* tetragonal GaIrZr$_4$ (I422, No. 97), neutral point defect Zr$_{\mathrm{Ir}}$, 24 atoms per supercell, pure elements as reference: rev-vdW-DF2 (remark: doubtful: it includes the strain energy of another functional's geometry) E$_{form}$ 2.45 eV
* (11-20)-oriented trigonal ScKSe$_2$ surface (P-3m1, No. 164), film thickness 13.7 Å: LDA (remark: doubtful: it includes the strain energy of another functional's geometry) surface energy γ 0.64 J m-2
* Ti2NiAl (I4/mmm), neutral Al vacancy, 32-atom cell: HISS DOS within ~0.4 eV of E$_F$ 0.623 states/eV per atom
* Pb3Cd3S5Se (P1), neutral S vacancy (site 1 of 5), 24-atom cell: PBEsol computed largest E$_g$ near the Fermi energy 0.409 eV, computed energy gap between occupied and unoccupied states 0.025 eV
* trigonal Co$_2$RaF$_6$ (P-31m, No. 162), neutral point defect Li$_{\mathrm{i}}$, 27 atoms per supercell: PBEsol greatest distance moved by any host atom 0.344 Å
* CaYPd₅Ge₂ (P4/mmm), Al_Ge, 1 out of 8: HSE06 DOS within ~0.4 eV of E$_F$ 0.385 states/eV per atom
* tetragonal AuPd$_2$Y$_2$ (P4/mbm, No. 127): HSE06 (remark: doubtful) DOS within ~0.2 eV of E$_F$ 0.371 states/eV per atom
* hexagonal GaZnIr (P-62m, No. 189): r2SCAN+SOC (remark: doubtful: it includes the strain energy of another functional's geometry) formation energy from the elements -0.31 eV atom⁻¹
* Ta4Se7S (Pm): rev-vdW-DF2 average volume per atom 21.5 Å³ per atom
* (11-20)-oriented rhombohedral ZnRhSr$_2$ surface (R3m, No. 160), film thickness 4.3 Å: HSE06 computed band gap 0.00 eV
* tetragonal AlFeO$_4$ (I4$_1$md, No. 109), neutral point defect V$_{\mathrm{O}}$ (next to 2 Al and 1 Fe), 36 atoms per supercell, pure elements as reference: WC (remark: not the ground state; doubtful: it includes the strain energy of another functional's geometry) E$_{form}$ 1.76 eV
* (10-10)-oriented hexagonal Cu$_6$La$_2$Sr surface (P6/mmm, No. 191), film thickness 19.1 Å: r2SCAN mean nearest-neighbour (NN) spacing 2.674 Å, film thickness (nucleus to nucleus) 17.10 Å, shortest nearest-neighbor distance 2.442 Å
* orthorhombic Rh$_5$Ti$_2$Si (Pbam, No. 55), point defect Ta$_{\mathrm{Ti}}$, dopant: Ta, 12.5%: r2SCAN a 5.366 Å, lattice constant b 10.46 Å, c 3.923 Å, mean dopant–neighbour distance over the 12 closest atoms 2.725 Å, change in average atomic volume 0.639 %
* Au5Ag4Zn4 (P-1), neutral Au vacancy (next to 8 Au and 4 Zn), 26-atom cell, from the pure elements: PBEsol E$_{form}$ 0.65 eV
* GeBiSbTe4 (C2/m), sheet, 2 layers: rev-vdW-DF2 orientationally averaged effective hole mass (harmonic average) 0.264 m₀
* hexagonal Sn$_4$Zr$_5$ (P6$_3$/mcm, No. 193), point defect Pb$_{\mathrm{Sn}}$ (8-fold site), dopant: Pb, 12.5%: LDA DOS within ~0.4 eV of E$_F$ 0.573 states/eV per atom
* Sc2Te, (100) film, about 8 Å thick, with Al for the outermost Sc: HSE06 WF 3.41 eV
* cubic ZnHg$_3$S$_4$ (P-43m, No. 215): evGW0@r2SCAN computed largest E$_g$ near the Fermi energy 0.573 eV, computed energy gap between occupied and unoccupied states 0.573 eV
* monoclinic MoW$_3$ (C2/m, No. 12), neutral point defect V$_{\mathrm{Mo}}$, 32 atoms per supercell: r2SCAN+D3(BJ)-ATM DOS within ~0.4 eV of E$_F$ 0.476 states/eV per atom
* (010)-oriented monoclinic In$_2$PdLa$_2$ surface (C2/m, No. 12), film thickness 4.0 Å: r2SCAN+SOC surface energy γ 0.94 J m-2
* CuC2N3 (Cmcm), Ge substituting for C, 1 in 12: LDA (remark: doubtful: it includes the strain energy of another functional's geometry) energy of substitution 1.53 eV
* rhombohedral Pd$_4$SeS$_7$ (R3, No. 146): r2SCAN (remark: doubtful: the cell and its end members may not have kept one structure) enthalpy of mixing ΔH$_{mix}$ from the Pa-3 end members PdSe$_2$ and PdS$_2$ 9.381 meV per atom
* (100)-oriented tetragonal SnCuAg$_2$Te$_4$ surface (I-42m, No. 121), film thickness 15.3 Å: BEEF-vdW DOS within ~0.2 eV of E$_F$ 0.425 states/eV per atom
* Ru3Cu2Al5 (P2/m): PBEsol average volume per atom 13.1 Å³ per atom